Compound & Symmetry & Method & Remark & Result \\
\hline
MgAg₂TiSe₄ & I-4 & DFT-LDA & - & hole mass (harmonic mean over directions) 0.873 m_e \\
Au₃NbTe₄ & P-43m & DFT-LDA & - & hole mass (harmonic mean over directions) 0.264 m_e; shear modulus (Hill average) 19.34 GPa; Young's modulus (Hill average) 48.98 GPa; elastic constant C11 65.71 GPa; elastic constant C12 19.45 GPa \\
Mg₃HgS₄ & P-43m & DFT-LDA & doubtful & hole mass (harmonic mean over directions) 0.503 m_e \\
GaBNAs & Amm2 & rev-vdW-DF2 & - & hole mass (harmonic mean over directions) 0.289 m_e; shear modulus (Hill average) 31.51 GPa; Young's modulus (Hill average) 84.19 GPa; Poisson's ratio (Hill average) 0.336; longitudinal speed of sound in a polycrystal 5.504 km/s \\
MgZn₂Se₃ & P31m & r2SCAN meta-GGA & - & hole mass (harmonic mean over directions) 0.385 m_e \\
In₃GaTe₂Se₂ & R3m & r²SCAN+rVV10 & doubtful: the gap is so narrow that the bands may be inverted & hole mass (harmonic mean over directions) 0.243 m_e \\
KNaH4N2 & Pm & SCAN+rVV10 & doubtful: the cell isn't fully relaxed & hole mass (harmonic mean over directions) 1.383 m_e \\
B₃N₂As & C222 & GFN1-xTB (tight binding) & - & hole mass (harmonic mean over directions) 0.498 m_e; shear modulus (Hill average) 200.5 GPa; Young's modulus (Hill average) 478.4 GPa; Poisson's ratio (Hill average) 0.193; Vickers hardness (empirical estimate) 30.28 GPa \\
In2CS & P-4m2 & DFT (PBEsol) & - & hole mass (harmonic mean over directions) 0.138 m_e; shear modulus (Hill average) 37.01 GPa; Young's modulus (Hill average) 97.04 GPa; elastic constant C11 157.7 GPa; elastic constant C12 31.45 GPa \\
CaZn₄O₅ & I4/mmm & DFT (PBEsol) & - & hole mass (harmonic mean over directions) 1.014 m_e; shear modulus (Hill average) 71.37 GPa; Young's modulus (Hill average) 185.7 GPa; elastic constant C11 232.2 GPa; elastic constant C12 88.28 GPa \\
Ba2PI & R3m & TASK & doubtful & hole mass (harmonic mean over directions) 2.851 m_e \\
CaAu₂GeS₂Se₂ & C2 & r²SCAN+D3(BJ) & - & hole mass (harmonic mean over directions) 0.658 m_e \\